When orthorhombic Al$_{3}$Ti$_{3}$V$_{2}$ (No. 71) is calculated with DFT (r2SCAN), the formation energy is -0.3 eV/atom.

We ran DFT (r2SCAN) on rhombohedral As$_{3}$InZn$_{4}$ (No. 166) and found that its formation energy is -0.1 eV/atom.